{"formula": "Cu3AuN", "sg": "Pm-3m", "xc": "DFT (LDA)", "mean density of states in a window of roughly ±0.2 eV centred on E_F [states/eV per atom]": 0.459}
{"formula": "Y2NiAg", "sg": "Amm2", "case": "+6.75% shear strain between [001] and [100]", "xc": "DFT (r2SCAN)", "mean density of states in a window of roughly ±0.2 eV centred on E_F [states/eV per atom]": 0.634, "average electron speed at the Fermi level [10⁵ m/s]": 4.092, "strain energy E_s [meV/atom]": 8.229, "shear stress τ [GPa]": 1.783}
{"formula": "InNiSn", "sg": "P4/nmm", "xc": "DFT (PBEsol)", "mean density of states in a window of roughly ±0.2 eV centred on E_F [states/eV per atom]": 0.379, "isotropic shear modulus μ (Hill approximation) [GPa]": 43.08, "aggregate Young's modulus Y (VRH) [GPa]": 111.2, "elastic stiffness c11 [GPa]": 144.4, "elastic stiffness c12 [GPa]": 64.39, "elastic stiffness c13 [GPa]": 46.03}
{"formula": "Nb₂Ni₃Co", "sg": "R-3m", "xc": "HSE03", "mean density of states in a window of roughly ±0.2 eV centred on E_F [states/eV per atom]": 1.198}
{"formula": "LaYGa₂In₂", "sg": "P-3m1", "xc": "DFT (LDA)", "mean density of states in a window of roughly ±0.2 eV centred on E_F [states/eV per atom]": 0.512}
{"formula": "Ba₂PtAu", "sg": "Amm2", "case": "under 3 GPa pressure", "xc": "N12", "mean density of states in a window of roughly ±0.2 eV centred on E_F [states/eV per atom]": 0.540, "average electron speed at the Fermi level [10⁵ m/s]": 5.309}
{"formula": "MgLaNiSi₂", "sg": "I-4m2", "xc": "WC", "mean density of states in a window of roughly ±0.2 eV centred on E_F [states/eV per atom]": 0.303}
{"formula": "TiPdAu", "sg": "I4mm", "xc": "DFT (LDA)", "mean density of states in a window of roughly ±0.2 eV centred on E_F [states/eV per atom]": 0.536, "average electron speed at the Fermi level [10⁵ m/s]": 3.541}
{"formula": "Pt2Zn2Si", "sg": "P-3m1", "case": "on the lattice of Pt2Zn2Ge", "xc": "BLYP", "remark": "doubtful: it relaxed to a cell whose proportions differ from the given one's by over 8%", "mean density of states in a window of roughly ±0.2 eV centred on E_F [states/eV per atom]": 0.353}
{"formula": "MgLaPdAg", "sg": "R3m", "xc": "DFT (r2SCAN)", "mean density of states in a window of roughly ±0.2 eV centred on E_F [states/eV per atom]": 0.551, "average electron speed at the Fermi level [10⁵ m/s]": 5.349, "unscreened plasma energy averaged over polarisation directions [eV]": 4.562, "in-plane Drude plasma frequency [eV]": 5.152, "c-axis unscreened plasma energy [eV]": 3.056, "directionally averaged resistivity–mean free path product [10⁻¹⁶ Ω m²]": 14.63}
{"formula": "YScCu", "sg": "I4mm", "case": "with the lattice vectors of YScAg", "xc": "hybrid DFT (HSE06)", "mean density of states in a window of roughly ±0.2 eV centred on E_F [states/eV per atom]": 0.599, "degree of spin polarisation around E_F [%]": -7.10, "largest local magnetic moment (spin contribution) [Bohr magnetons]": 0.070}
{"formula": "Ga₄PAsSb₂", "sg": "R3m", "case": "under 1.5 GPa pressure", "xc": "MS-PBEl", "mean density of states in a window of roughly ±0.2 eV centred on E_F [states/eV per atom]": 0.023}
{"formula": "Sr3In2SnGe", "sg": "Imm2", "xc": "DFT (r2SCAN)", "mean density of states in a window of roughly ±0.2 eV centred on E_F [states/eV per atom]": 0.276}
{"formula": "Ti3Ta", "sg": "Cmcm", "xc": "DFT (r2SCAN)", "mean density of states in a window of roughly ±0.2 eV centred on E_F [states/eV per atom]": 1.055}
{"formula": "Ti₃HfCN₃", "sg": "P4mm", "xc": "AM05", "mean density of states in a window of roughly ±0.2 eV centred on E_F [states/eV per atom]": 0.347}
{"formula": "Ti₂TaSb", "sg": "P4/mmm", "case": "with the lattice vectors of Ti₂TaBi", "xc": "DFT (r2SCAN)", "mean density of states in a window of roughly ±0.2 eV centred on E_F [states/eV per atom]": 0.747, "average electron speed at the Fermi level [10⁵ m/s]": 3.326}
{"formula": "NbWSSe3", "sg": "P3m1", "case": "+1.6% biaxial strain in the (0001) plane, other dimensions held", "xc": "HSEsol", "mean density of states in a window of roughly ±0.2 eV centred on E_F [states/eV per atom]": 0.414}
{"formula": "gamma′-Ni₄N", "case": "-1.2% biaxial strain parallel to (001)", "xc": "DFT (PBEsol)", "mean density of states in a window of roughly ±0.2 eV centred on E_F [states/eV per atom]": 1.615, "degree of spin polarisation around E_F [%]": -41.89, "largest local magnetic moment (spin contribution) [Bohr magnetons]": 0.639, "strain energy E_s [meV/atom]": 4.098, "half-trace of the in-plane stress tensor (compression negative) [GPa]": -5.797}
{"formula": "TiPt2", "sg": "I4/mmm", "case": "on the lattice of HfPt2", "xc": "r²SCAN+D3(BJ)+SOC", "mean density of states in a window of roughly ±0.2 eV centred on E_F [states/eV per atom]": 0.725, "average electron speed at the Fermi level [10⁵ m/s]": 2.535}
{"formula": "CrPt₂Pd", "sg": "P4/mmm", "xc": "hybrid DFT (HSE06)", "mean density of states in a window of roughly ±0.2 eV centred on E_F [states/eV per atom]": 0.674, "degree of spin polarisation around E_F [%]": 54.25, "largest local magnetic moment (spin contribution) [Bohr magnetons]": 3.559}
{"formula": "AlB2-type TiB₂", "sg": "P6/mmm", "xc": "AM05", "mean density of states in a window of roughly ±0.2 eV centred on E_F [states/eV per atom]": 0.127}
{"formula": "VRu3", "sg": "P63/mmc", "xc": "optB88-vdW", "mean density of states in a window of roughly ±0.2 eV centred on E_F [states/eV per atom]": 1.397}
{"formula": "Y₃TiN₄", "sg": "Cmmm", "case": "with the lattice vectors of Y₃ZrN₄", "xc": "DFT (r2SCAN)", "mean density of states in a window of roughly ±0.2 eV centred on E_F [states/eV per atom]": 0.225}
{"formula": "CuAl2-type In2Cu", "sg": "I4/mcm", "case": "+4.5% shear strain between [001] and [100]", "xc": "MS-B86bl", "mean density of states in a window of roughly ±0.2 eV centred on E_F [states/eV per atom]": 0.357, "strain energy E_s [meV/atom]": 2.146, "shear stress τ [GPa]": 1.095}